First-principles data

Mo20O49 (P1) by r²SCAN+U → mass per unit volume 3.66 g/cm^3, formation energy ΔEcp relative to the most competing phases 13 meV/atom
LaCo4Ru (Cmmm) by DFT-r2SCAN → volume 15 Å^3/atom
LaAlZrO5 (P-1) by DFT-r2SCAN → theoretical E_gap 3.6 eV
MgAl2GeO6 (P21/c) by DFT-r2SCAN → ΔEf -2.8 eV atom⁻¹
LiRhSn (P63/mmc), (10-10) facet by DFT-r2SCAN → work function 3.0 eV
Zn5CoMo12Si3O48 (I-4) by r²SCAN+U (remark: the magnetic order is undecided) → magnetic moment 0.0 μB per atom
Ni2Ga2O5 (C2/m) by r²SCAN+U → magnetic moment 0.0 μB per atom
La2NiSnS6 (C2/m) by r²SCAN+rVV10 → ΔEf -1.4 eV atom⁻¹